{"formula": "orthorhombic SrZrO3(001)/KNbO3(010) heterostructure, coincidence cell 3", "xc": "r2SCAN+rVV10 with HSE06 band edges", "hole barrier from SrZrO3 into KNbO3 [eV]": -0.00206, "electron barrier from KNbO3 into SrZrO3 [eV]": 2.01}
{"formula": "InSe(0001) [P63/mmc]/Ba3As14(010) heterostructure", "xc": "r2SCAN+rVV10 with HSE06 band edges", "hole barrier from InSe into Ba3As14 [eV]": -0.0670, "electron barrier from Ba3As14 into InSe [eV]": -0.703}
{"formula": "LiI(100)/Sr3Sn2O7(100) heterostructure", "xc": "r2SCAN+rVV10 with HSE06 band edges", "hole barrier from LiI into Sr3Sn2O7 [eV]": 2.23, "electron barrier from Sr3Sn2O7 into LiI [eV]": 3.06}
{"formula": "ZnTe(110)/LiI(110) heterostructure, coincidence cell 2", "xc": "r2SCAN+rVV10 with HSE06 band edges", "hole barrier from ZnTe into LiI [eV]": 1.40, "electron barrier from LiI into ZnTe [eV]": -1.53}
{"formula": "MgSe(100)/Bi2O2Se(101) heterostructure", "xc": "r2SCAN+rVV10 with HSE06 band edges", "hole barrier from MgSe into Bi2O2Se [eV]": 0.208, "electron barrier from Bi2O2Se into MgSe [eV]": 1.80}
{"formula": "Fm-3m SrTe(100) on F-43m CdTe(110), fit 2", "xc": "r2SCAN+rVV10 with HSE06 band edges", "hole barrier from SrTe into CdTe [eV]": 0.0492, "electron barrier from CdTe into SrTe [eV]": 0.956}
{"formula": "KTaO3(110)/UO3(110) heterostructure, coincidence cell 2", "xc": "r2SCAN+rVV10 with HSE06 band edges", "hole barrier from KTaO3 into UO3 [eV]": -0.432, "electron barrier from UO3 into KTaO3 [eV]": 0.660}
{"formula": "Cu2O(111)/ZnGa2O4(111) heterostructure, coincidence cell 2", "xc": "r2SCAN+rVV10 with HSE06 band edges", "hole barrier from Cu2O into ZnGa2O4 [eV]": 1.48, "electron barrier from ZnGa2O4 into Cu2O [eV]": -0.987}
{"formula": "BaF2(110)/MgSe2(100) heterostructure", "xc": "r2SCAN+rVV10 with HSE06 band edges", "hole barrier from BaF2 into MgSe2 [eV]": -3.89, "electron barrier from MgSe2 into BaF2 [eV]": 2.28}
{"formula": "P42/mnm SnO2(100) on C2/c Ta2O5(100), fit 3", "xc": "r2SCAN+rVV10 with HSE06 band edges", "hole barrier from SnO2 into Ta2O5 [eV]": -0.473, "electron barrier from Ta2O5 into SnO2 [eV]": -2.31}
{"formula": "Na2Se(110)/SnSe(100) [Pnma] heterostructure, coincidence cell 2", "xc": "r2SCAN+rVV10 with HSE06 band edges", "hole barrier from Na2Se into SnSe [eV]": -1.25, "electron barrier from SnSe into Na2Se [eV]": 0.716}
{"formula": "SrTiO3(110)/CuGaS2(101) heterostructure", "xc": "r2SCAN+rVV10 with HSE06 band edges", "hole barrier from SrTiO3 into CuGaS2 [eV]": -1.96, "electron barrier from CuGaS2 into SrTiO3 [eV]": -0.808}